Simulation summary

Compound	Symmetry	System	Theory	Result
HfPdAl2	P4/mmm	on the lattice of HfPdGa2	N12	density of states within about 0.2 eV of the Fermi level 0.410 states/eV per atom; mean Fermi velocity 6.178 10⁵ m/s
W₅Mo₄	P3̄m1, no. 164	under +4.5% shear between [11̄00] and [0001]	r2SCAN meta-GGA	density of states within about 0.2 eV of the Fermi level 0.476 states/eV per atom; shear stress 7.210 GPa
GaGeSb	R-3m	-	optPBE-vdW	density of states within about 0.2 eV of the Fermi level 0.118 states/eV per atom
NiYSiN	P4/nmm, no. 129	-	DFT-LDA	density of states within about 0.2 eV of the Fermi level 0.348 states/eV per atom
AlSr	I4/mmm, no. 139	-	DFT (PBEsol)	density of states within about 0.2 eV of the Fermi level 0.706 states/eV per atom
Y₂LaNC₂	P3̄m1, no. 164	-	DFT (PBEsol)	density of states within about 0.2 eV of the Fermi level 1.099 states/eV per atom
Al₃GaN₂As₂	P3m1, no. 156	-	r2SCAN meta-GGA	density of states within about 0.2 eV of the Fermi level 0.070 states/eV per atom
HfB	Cmcm, no. 63	in the NbB lattice	MS-B86bl	density of states within about 0.2 eV of the Fermi level 0.571 states/eV per atom; mean Fermi velocity 4.272 10⁵ m/s
Co₂TaMg	P4/mmm, no. 123	-	r²SCAN+rVV10	density of states within about 0.2 eV of the Fermi level 0.460 states/eV per atom; mean Fermi velocity 3.967 10⁵ m/s; spin polarisation near the Fermi level 44.86 %; largest spin moment on one atom 0.986 μB
Si₃C	C2/m, no. 12	+1.5% (001) biaxial strain, out-of-plane dimension fixed	DFT-LDA	density of states within about 0.2 eV of the Fermi level 0.248 states/eV per atom; energy relative to the unstrained cell 4.435 meV/atom; mean in-plane stress, positive in tension 3.227 GPa
AuNbTa₂	P4/mmm, no. 123	-	r2SCAN meta-GGA	density of states within about 0.2 eV of the Fermi level 0.841 states/eV per atom; mean Fermi velocity 3.970 10⁵ m/s
GaHf₄C₂Se	P6̄m2, no. 187	-	HISS+SOC	density of states within about 0.2 eV of the Fermi level 0.152 states/eV per atom